Within PBEsol ΔSCF on r2SCAN+rVV10 geometries, a surface Hf atom (bonded to 3 O and 4 F, and to F of the adsorbate; 2.2 Å below the adsorbate-free surface's top heavy atom) beside intact adsorbed SiF4 on monoclinic HfO2 (-111) surface after fluorination (18.3 × 10¹⁴ F atoms/cm²) (surface concentration Γ = 0.76 nm⁻²) (remark: its lab check passed, but had no case like this; the surface is metastable, as it has a lower form; less sure for a transition metal in a compound) is found to have a Hf 4f7/2 binding energy shift relative to the substrate peak of 1.05 eV.